We ran r2SCAN on Mg2ZnO3 (I4/mmm) and found that its mean lattice thermal conductivity at 300 K is 20.73 W/(m K), its lattice thermal conductivity across the c axis at 300 K is 23.91 W/(m K) and its mean lattice thermal conductivity at 300 K with a single isotope of each element is 21.42 W/(m K).
We ran r2SCAN on CdAl4As4S (R3m, no. 160) (-1% biaxial strain in the (10-10) plane) and found that its volume is 23.0 Å³/atom.
We ran r2SCAN on Fe2CuPt intermetallic (P4/mmm, no. 123) (remark: doubtful: the cell and its end members may not have kept one structure) and found that its energy of mixing from Fe3Pt and Cu3Pt in the Pm-3m structure is -9.480 meV/atom.
We ran r2SCAN on MoCr7 intermetallic (I4/mmm, no. 139) (+1% biaxial strain in the (001) plane) and found that its theoretical band gap is 0.00 eV.
We ran HSE06+D3(BJ) on Hf2Se4I3Br (P1, no. 1) and found that its hole mass (harmonic mean over directions) is 1.243 m_e and its energy of mixing from HfSe2I2 and HfSe2Br2 in the C2/m structure is 6.632 meV/atom.
We ran r2SCAN on Rh8PdPt intermetallic (P4/m, no. 83) and found that its density is 13.35 g/cm³, its mean distance to the nearest neighbour is 2.674 Å, its lattice constant a is 6.044 Å, its lattice constant c is 3.829 Å and its mean distance from the Rh site to its 12 nearest neighbours is 2.703 Å.
We ran PBEsol on the cadmium mercury zinc sulfide Cd2HgZn3S6 (P3m1, no. 156) (-1% biaxial strain in the (10-10) plane) and found that its lowest optical phonon at the zone centre (negative if imaginary) is 22.67 cm⁻¹.
When the lithium silver telluride LiAgTe (Cmme, no. 67) is calculated with r2SCAN, the mean electron effective mass is 0.71 m_e.
We ran r2SCAN on HgMn3SeTe3 (P3m1, no. 156) (on the lattice of HgZn3SeTe3) (remark: without LO-TO splitting) and found that its highest zone-center phonon frequency is 247 cm-1.
When Hf5BN4 (I4/m, no. 87) (at 6 GPa) is calculated with r2SCAN, the volume is 11.8 Å³/atom.
We ran SevenNet-l3i5 (machine-learned potential) on the lanthanum palladium aluminum germanide LaPdAl4Ge2 (R-3m, no. 166) and found that its lowest optical phonon at the zone centre (negative if imaginary) is 50.16 cm⁻¹.
When Zr2CN (I41/amd, no. 141) (on the lattice of Ti2CN) is calculated with PBEsol, the density of states within about 0.2 eV of the Fermi level is 0.207 states/eV per atom.
We ran r2SCAN+D3(BJ)-ATM on the cadmium thorium sulfide Cd2ThS4 (Cmmm, no. 65) (remark: without LO-TO splitting) and found that its highest zone-center phonon frequency is 294 cm-1.
When the lithium zinc scandium oxide LiZn2ScO4 (I-42m, no. 121) is calculated with r2SCAN, the static dielectric constant is 8.0.
We ran N12-SX on Nb2CrCu intermetallic (Fm-3m, no. 225) and found that its theoretical band gap is 0.00 eV.
When In2GaP2As (I-4m2, no. 119) (+1.5% biaxial strain in the (001) plane) is calculated with BEEF-vdW, the volume is 26.2 Å³/atom.